Calculated properties

compound, symmetry, system, functional, remark, Voronoi spin population of the atom [electrons]
o-hafnia, No. 29, "Hf-site Ti, charge -2, spin 1, about C1 symmetry, nucleus: Hf with 7 O at 2.06 to 2.23 Å, 3.38 Å from the atom with the most spin", r²SCAN on HSE06 geometries, the electron may be partly the host's own, 0.016